Simulation summary

La3PtTe2 in I4/mmm
functional: r2SCAN+rVV10
mean Bader charge (La): 1.55 e
mean Bader charge (Pt): -1.96 e
mean Bader charge (Te): -1.34 e

Rb2Hg2Bi in Immm
functional: r2SCAN+rVV10
mean Bader charge (Rb): 0.73 e
mean Bader charge (Hg): -0.38 e
mean Bader charge (Bi): -0.71 e

Zr2IrPt5 in Pbam
functional: r2SCAN
mean Bader charge (Zr): 1.94 e
mean Bader charge (Ir): -0.60 e
mean Bader charge (Pt): -0.66 e

Mg2Ir2Si in Immm
functional: r2SCAN
mean Bader charge (Mg): 1.62 e
mean Bader charge (Ir): -2.29 e
mean Bader charge (Si): 1.35 e

ZrTa2B6 in P6/mmm
functional: r2SCAN
mean Bader charge (Zr): 1.63 e
mean Bader charge (Ta): 1.51 e
mean Bader charge (B): -0.77 e

Zr4Fe4Ge7 in I4/mmm
functional: r2SCAN
mean Bader charge (Zr): 1.38 e
mean Bader charge (Fe): 0.06 e
mean Bader charge (Ge): -0.82 e

calcium indium sulfide (CaIn2S4) in Cmcm
functional: r2SCAN
mean Bader charge (Ca): 1.55 e
mean Bader charge (In): 1.45 e
mean Bader charge (S): -1.11 e

barium orthotellurate (Ba3TeO6) in R-3
functional: r2SCAN
mean Bader charge (Ba): 1.58 e
mean Bader charge (Te): 3.36 e
mean Bader charge (O): -1.35 e

Nb3Ir4Zn in P4/mmm
functional: r2SCAN
mean Bader charge (Nb): 1.29 e
mean Bader charge (Ir): -1.10 e
mean Bader charge (Zn): 0.54 e

LiV3I8 in R-3m
functional: r2SCAN+U+rVV10
mean Bader charge (Li): 0.90 e
mean Bader charge (V): 1.29 e
mean Bader charge (I): -0.60 e

Ba2RuRhSi2 in P-4m2
functional: r2SCAN+rVV10
mean Bader charge (Ba): 1.02 e
mean Bader charge (Ru): -0.99 e
mean Bader charge (Rh): -1.07 e
mean Bader charge (Si): 0.01 e

EuCd2Sb2 in P-3m1
functional: r2SCAN+rVV10
mean Bader charge (Eu): 1.34 e
mean Bader charge (Cd): 0.34 e
mean Bader charge (Sb): -1.01 e

Ba2TaN3 in C2/c
functional: r2SCAN
mean Bader charge (Ba): 1.42 e
mean Bader charge (Ta): 2.32 e
mean Bader charge (N): -1.72 e

Cs4CoCl6 in Cc
functional: r2SCAN+U+rVV10
mean Bader charge (Cs): 0.86 e
mean Bader charge (Co): 1.19 e
mean Bader charge (Cl): -0.77 e

CePd2GeSi in I4mm
functional: r2SCAN
mean Bader charge (Ce): 1.60 e
mean Bader charge (Pd): -0.69 e
mean Bader charge (Ge): -0.37 e
mean Bader charge (Si): 0.15 e

Pd2PtSn8 in P-1
functional: r2SCAN
mean Bader charge (Pd): -0.74 e
mean Bader charge (Pt): -1.19 e
mean Bader charge (Sn): 0.33 e